Calculations on HfSnSiGeO$_{8}$ in Cm with PBEsol (remark: doubtful: it includes the strain energy of another functional's geometry) yield a ΔE$_{mix}$ vs. Cm HfSnGe$_{2}$O$_{8}$ and Cm HfSnSi$_{2}$O$_{8}$ of 4.478 meV atom⁻¹.